Crystal & Functional & Remark & Computed insulator gap [eV] \\
\hline
a-Lu$_{0.6}$Zr$_{0.4}$O$_{1.7}$ deposited on GaN & dielectric-dependent PBE0 & a learned potential made the glass & 5.757 \\
amorphous Ho0.6Ge0.4O1.7 on 4H-SiC & dielectric-dependent PBE0 & a learned potential made the glass; 4f levels left out & 5.654 \\
a-Si$_{0.6}$Zr$_{0.4}$O$_{1.71}$N$_{0.19}$ deposited on GaN & dielectric-dependent PBE0 & a learned potential made the glass & 6.633 \\
a-Ta$_{0.8}$Sc$_{0.2}$O$_{1.97}$N$_{0.22}$ deposited on 4H-SiC & dielectric-dependent PBE0 & a learned potential made the glass & 4.834 \\
a-ZrO$_{2}$ deposited on InP & dielectric-dependent PBE0 & a learned potential made the glass; this method failed its lab check & 5.448 \\
a-Si$_{0.7}$Mg$_{0.3}$O$_{1.7}$ deposited on SiGe & dielectric-dependent PBE0 & a learned potential made the glass; this method failed its lab check & 8.444 \\
a-Ta$_{0.6}$Ti$_{0.4}$O$_{1.97}$N$_{0.22}$ deposited on 4H-SiC & dielectric-dependent PBE0 & a learned potential made the glass & 4.569 \\
a-Sc$_{0.9}$Mg$_{0.1}$O$_{1.45}$ deposited on monolayer MoTe$_{2}$ & dielectric-dependent PBE0 & a learned potential made the glass; this method failed its lab check & 5.964 \\
a-Zr$_{0.8}$Al$_{0.2}$O$_{1.9}$ deposited on Ge & dielectric-dependent PBE0 & a learned potential made the glass; this method failed its lab check & 5.797 \\
amorphous Si0.6Tb0.4O1.8 on monolayer WS2 & dielectric-dependent PBE0 & a learned potential made the glass; this method failed its lab check; 4f levels left out & 7.383 \\
a-Y$_{0.6}$Er$_{0.4}$O$_{1.5}$ deposited on 4H-SiC & dielectric-dependent PBE0 & a learned potential made the glass; 4f levels left out & 5.606 \\
a-Zr$_{0.7}$Si$_{0.3}$O$_{1.22}$N$_{0.52}$ deposited on Ge & dielectric-dependent PBE0 & a learned potential made the glass; this method failed its lab check & 4.313 \\
a-Zr$_{0.6}$Zn$_{0.4}$O$_{1.6}$ deposited on GaN & dielectric-dependent PBE0 & a learned potential made the glass & 5.286 \\
a-Ba$_{0.6}$Zr$_{0.4}$O$_{1.4}$ deposited on GaN & dielectric-dependent PBE0 & a learned potential made the glass & 5.169 \\
amorphous Y0.6Ta0.4O1.9 on GaN & dielectric-dependent PBE0 & a learned potential made the glass & 5.841 \\
a-Ca$_{0.7}$Zr$_{0.3}$O$_{1.3}$ deposited on 4H-SiC & dielectric-dependent PBE0 & a learned potential made the glass & 5.580 \\
a-Si$_{3}$N$_{4}$ deposited on Ge & dielectric-dependent PBE0 & a learned potential made the glass; this method failed its lab check & 4.655 \\
amorphous P0.9Al0.1O2.4 on GaN & dielectric-dependent PBE0 & a learned potential made the glass & 9.351 \\
a-Nb$_{0.9}$Zr$_{0.1}$O$_{2.45}$ deposited on monolayer WS$_{2}$ & dielectric-dependent PBE0 & a learned potential made the glass; this method failed its lab check & 5.380 \\
a-Er$_{0.7}$Zn$_{0.3}$O$_{1.35}$ deposited on Si & dielectric-dependent PBE0 & a learned potential made the glass; this method failed its lab check; 4f levels left out & 4.848 \\
a-Ti$_{0.6}$Ge$_{0.4}$O$_{2}$ deposited on GaN & dielectric-dependent PBE0 & a learned potential made the glass & 5.924 \\
a-Al$_{2}$Ti$_{2}$O$_{7}$ deposited on SiGe$_{3}$ & dielectric-dependent PBE0 & a learned potential made the glass; this method failed its lab check & 5.571 \\
a-Al$_{0.5}$Mg$_{0.5}$O$_{1.07}$N$_{0.12}$ deposited on 4H-SiC & dielectric-dependent PBE0 & a learned potential made the glass & 5.487 \\
amorphous ZrO2 on SiGe & dielectric-dependent PBE0 & a learned potential made the glass; this method failed its lab check & 5.448 \\
amorphous Ta0.8Y0.2O2.3 on monolayer WS2 & dielectric-dependent PBE0 & a learned potential made the glass; this method failed its lab check & 5.570 \\
a-HfO$_{1.22}$N$_{0.52}$ deposited on 4H-SiC & dielectric-dependent PBE0 & a learned potential made the glass & 4.310 \\
a-Al$_{0.6}$Ca$_{0.4}$O$_{1.3}$ deposited on Ge & dielectric-dependent PBE0 & a learned potential made the glass; this method failed its lab check & 6.517 \\
a-Hf$_{2}$Nb$_{2}$O$_{9}$ deposited on Si$_{3}$Ge & dielectric-dependent PBE0 & a learned potential made the glass; this method failed its lab check & 5.485 \\
a-Al$_{0.6}$Sc$_{0.4}$O$_{1.29}$N$_{0.14}$ deposited on monolayer WS$_{2}$ & dielectric-dependent PBE0 & a learned potential made the glass; this method failed its lab check & 5.927 \\
a-Si$_{0.7}$Y$_{0.3}$O$_{1.85}$ deposited on InGaAs$_{2}$ & dielectric-dependent PBE0 & a learned potential made the glass; this method failed its lab check & 7.812 \\
a-Si$_{0.6}$Hf$_{0.4}$O$_{2}$ deposited on monolayer WS$_{2}$ & dielectric-dependent PBE0 & a learned potential made the glass; this method failed its lab check & 7.980 \\
a-Ti$_{0.6}$P$_{0.4}$O$_{2.2}$ deposited on 4H-SiC & dielectric-dependent PBE0 & a learned potential made the glass & 5.920 \\